An In atom (neighbours O at 2.05, 2.06, 2.10, 2.23 and 2.25 Å; nearest metal In at 3.24 Å; 4.91 Å from the defect) at an O vacancy (charge +1; the missing O was bonded to 2 Ga and 1 Zn; nearest metals Ga at 1.6 Å, Zn at 1.7 Å, Ga at 2.1 Å, Zn at 3.6 Å and Zn at 3.6 Å) in a-InGaZnO4 model prepared by cooling at 3 K/ps was studied in r²SCAN (remark: not checked against measurements; a learned potential made the glass; this method's Ga and In couplings were 30 to 70% too small in two measured radicals; the isotropic part lacks core polarization; this form is never the stable one in HSE06), where its isotropic hyperfine constant A_iso of ¹¹⁵In equals 55.9 MHz, its principal ¹¹⁵In hyperfine coupling constant of least magnitude equals 54.4 MHz, its principal value of A(¹¹⁵In) with the second-largest magnitude equals 54.5 MHz and its principal value of A(¹¹⁵In) with the largest magnitude equals 58.8 MHz.